Computed values

DD-RSH-CAM run on Ag2MgSnS4 [I-4], Al on Mg's site (remark: further charges may be stable) finished: transition level above valence band (+1/0) = 2.50 eV, transition level below conduction band (+1/0) = 0.04 eV
r2SCAN run on zircon-type ZrSiO₄, F–P defect pair (F(O)–P(Si)) finished: transition level above valence band (+2/0) = 3.03 eV
DD-RSH-CAM run on Y₃CuGeSe₇ [P6₃, hexagonal], vacancy on the Cu sublattice (V(Cu)) (remark: further charges may be stable) finished: transition level above valence band (+1/-1) = 0.43 eV, transition level below conduction band (+1/-1) = 1.89 eV
HSE06 run on bixbyite In₂O₃ [Ia3̄, cubic], Zr-on-In substitution (Zr(In)), site 24d at 0.28 0 0.25 finished: transition level above valence band (+1/0) = 2.57 eV, transition level below conduction band (+1/0) = 0.03 eV